{"compound": "clean Si(100) surface in the p(2×2) buckled-dimer reconstruction", "system": "etch step CCl4(g) → CCl (on 3 Si) + 3 Cl (each on 1 Si), with the surface's Si-Si parted (CCl4 breaking its C-Cl bond), 1.18 nm² cell", "method": "transition-state theory on HSE06-D3(BJ)//r2SCAN+rVV10", "remark": "not checked against measurements", "log10 of the rate of crossing the barrier in s⁻¹ (from the gas at 1 Torr, per free site, 600 °C)": 3.8, "log10 of the rate constant of crossing the barrier in s⁻¹ (from the start of the path, 25 °C)": 11.3, "log10 of the rate constant of crossing the barrier in s⁻¹ (from the start of the path, 250 °C)": 11.8, "log10 of the rate constant of crossing the barrier in s⁻¹ (from the start of the path, 600 °C)": 12.0}
{"compound": "amorphous SiO2 surface bearing 1.4 free OH groups per square nanometer", "system": "etch step (*O)3SiF + HF(g) → (*O)2SiF2 + *OH (HF breaking the Si-O back bond), at the Si that starts bonded to F at 1.58, O at 1.63, O at 1.63 and O at 1.65 Å, whose 1.65 Å bond breaks, 1.45 nm² cell", "method": "transition-state theory on r2SCAN+rVV10", "remark": "this method missed its lab check on barriers; one patch of a glass that a learned potential made; one site of one small amorphous model; other bonds change too; the surface is metastable, as it has a lower form", "log10 of the rate of crossing the barrier in s⁻¹ (from the gas at 1 Torr, per free site, 25 °C)": -8.3, "log10 of the rate of crossing the barrier in s⁻¹ (from the gas at 1 Torr, per free site, 250 °C)": -3.7, "log10 of the rate of crossing the barrier in s⁻¹ (from the gas at 1 Torr, per free site, 600 °C)": -1.2, "log10 of the rate constant of crossing the barrier in s⁻¹ (from the adsorbed state, 25 °C)": -8.3, "log10 of the rate constant of crossing the barrier in s⁻¹ (from the adsorbed state, 250 °C)": 0.5, "log10 of the rate constant of crossing the barrier in s⁻¹ (from the adsorbed state, 600 °C)": 5.2}
{"compound": "H-terminated Ge(001)-(2×1) except at the reaction site", "system": "reaction C2H2(g) → C2H2* (addition to dangling bonds; one C atom bonds to each site) at the two atoms of one dimer (bare Ge and bare Ge), 2.56 nm² cell", "method": "transition-state theory on RPBE//r2SCAN+rVV10", "remark": "r2SCAN+rVV10 missed its lab check on barriers", "log10 of the rate of crossing the barrier in s⁻¹ (from the gas at 1 Torr, per free site, 300 °C)": 0.9, "log10 of the rate of crossing the barrier in s⁻¹ (from the gas at 1 Torr, per free site, 400 °C)": 1.2, "log10 of the rate of crossing the barrier in s⁻¹ (from the gas at 1 Torr, per free site, 500 °C)": 1.5}
{"compound": "Si0.5Ge0.5(100)-(2×1) surface, each dimer atom capped by one H", "system": "etch step (*Ge)2(*SiH)GeH + H2O(g) → (*Ge)(*SiH)GeH(OH) + *GeH (H2O breaking the Ge-Ge back bond), 1.22 nm² cell", "method": "transition-state theory on RPBE//r2SCAN+rVV10", "remark": "r2SCAN+rVV10 missed its lab check on barriers; one random arrangement of the alloy", "log10 of the rate of crossing the barrier in s⁻¹ (from the gas at 1 Torr, per free site, 25 °C)": -26.3, "log10 of the rate of crossing the barrier in s⁻¹ (from the gas at 1 Torr, per free site, 250 °C)": -14.0, "log10 of the rate of crossing the barrier in s⁻¹ (from the gas at 1 Torr, per free site, 600 °C)": -7.3}